DFT results

Al2PtNi in Fm-3m, cubic | EAM (force field) | elastic stiffness coefficient c11: 82.62 GPa | elastic stiffness coefficient c12: 126.1 GPa | elastic stiffness coefficient c44: 45.32 GPa
GaAuNi2 in Fm-3m, cubic | MACE-MPA-0 (machine-learned potential) (remark: doubtful: the cell is unstable against strain in DFT) | elastic stiffness coefficient c11: 160.8 GPa | elastic stiffness coefficient c12: 171.5 GPa | elastic stiffness coefficient c44: 29.65 GPa